We ran GGA-PBEsol on ZrSnSe2Te2 (P-6m2) (at 3 GPa) and found that its DOS within ~0.2 eV of EF is 0.444 states/eV per atom.
We ran r²SCAN on AuInSn3 (Cc) and found that its DOS within ~0.2 eV of EF is 0.400 states/eV per atom.
When orthorhombic PtGe (+2.25% shear strain between [001] and [010]) is calculated with DFT-LDA, the DOS within ~0.2 eV of EF is 0.251 states/eV per atom, the energy relative to the unstrained structure is 1.990 meV atom⁻¹ and the τ is 1.757 GPa.
When CuSe (Fm-3m) is calculated with r²SCAN+rVV10, the DOS within ~0.2 eV of EF is 0.492 states/eV per atom and the mean Fermi velocity ⟨vF⟩ is 8.522 10⁵ m/s.
We ran r²SCAN on body-centered cubic Ni and found that its DOS within ~0.2 eV of EF is 1.138 states/eV per atom, its mean Fermi velocity ⟨vF⟩ is 3.796 10⁵ m/s, its near-EF spin polarization is -72.71 % and its largest on-site spin moment is 0.697 Bohr magnetons. As measured, Ni (fcc, Fm-3m) has an ordered moment of 0.6 μB (for Ni, 0 K, neutron diffraction).
When Sr2TiNbO6 (P4/mmm) (-1.2% uniaxial strain along [001]) is calculated with GGA-PBE, the DOS within ~0.2 eV of EF is 0.190 states/eV per atom.
We ran GGA-PBEsol on a 2D slab of TaS2 and found that its DOS within ~0.2 eV of EF is 0.731 states/eV per atom and its average in-plane Young's modulus of the sheet is 107.8 N/m.
When PbHgTe2 (R-3m) (at 1 GPa) is calculated with LAK, the DOS within ~0.2 eV of EF is 0.313 states/eV per atom and the mean Fermi velocity ⟨vF⟩ is 6.367 10⁵ m/s.
We ran GGA-PBE on Pt3Cd3SnSb (Pm) (+2% biaxial strain in the (100) plane) (remark: doubtful) and found that its DOS within ~0.2 eV of EF is 0.310 states/eV per atom.
When ordered Ta0.2Nb0.8N (P-6m2) (+1% biaxial strain in the (0001) plane) is calculated with GGA-PBEsol, the DOS within ~0.2 eV of EF is 0.112 states/eV per atom, the energy relative to the unstrained structure is 4.996 meV atom⁻¹ and the mean in-plane stress σ∥ (positive = tensile) is 7.539 GPa.
We ran GGA-PBEsol on Ti5CN4 (C2/m) (-3% biaxial strain in the (001) plane) and found that its DOS within ~0.2 eV of EF is 0.342 states/eV per atom, its energy relative to the unstrained structure is 37.74 meV atom⁻¹ and its mean in-plane stress σ∥ (positive = tensile) is -22.28 GPa.
We ran r²SCAN on RhCo (R-3m) (+1.6% uniaxial strain along [0001]) and found that its DOS within ~0.2 eV of EF is 1.025 states/eV per atom, its mean Fermi velocity ⟨vF⟩ is 4.234 10⁵ m/s, its near-EF spin polarization is -62.65 % and its largest on-site spin moment is 2.119 Bohr magnetons.